Computed values

rVV10 predicts that hexagonal Ti2Ge (P-62m, No. 189) has an electronic density of states near the Fermi level (within about 0.2 eV) of 0.618 states/eV per atom.

GGA-PBEsol predicts that monoclinic Cs5K3S2Se2 (Cm, No. 8) (under uniaxial strain of +2.4% in the [100] direction) has a lowest zone-center optical phonon frequency (negative if imaginary) of 35.17 cm⁻¹, a mean clamped-ion dielectric constant of 3.543 and a direction-averaged n(0) of 1.882.

PET-OMAD-S+D3(BJ) (machine-learned potential) gives tetragonal MgCdHg2Te4 (P-42m, No. 111) (remark: without LO-TO splitting) a maximum zone-center phonon frequency (no LO-TO splitting) of 257 cm⁻¹.

MACE-MPA-0 (machine-learned potential) predicts that orthorhombic VRu2 (Immm, No. 71) (-0.8% (100) biaxial strain) has a lowest zone-center optical phonon frequency (negative if imaginary) of 67.00 cm⁻¹.

r2SCAN+SOC gives tetragonal VPd2Pt (P4/mmm, No. 123) (-2.4% (100) biaxial strain) a magnetization M of 0.3 μB per atom.

PET-MAD-S 1.6 (machine-learned potential) predicts that cubic ZrAuAl (F-43m, No. 216) (remark: without LO-TO splitting) has a maximum zone-center phonon frequency (no LO-TO splitting) of 243 cm⁻¹.

TPSS gives trigonal CaSiTeO6 (P312, No. 149) an enthalpy of formation of -2.2 eV/atom.

HSE06+D3(BJ) gives VSn3Se8 (P2/m) (remark: doubtful: it relaxed to a cell whose proportions differ from the given one's by over 8%) an electronic density of states near the Fermi level (within about 0.4 eV) of 0.265 states/eV per atom, a spin polarisation of the electronic states near the Fermi level of 25.19 % and a largest on-site spin moment of 1.868 μ_B.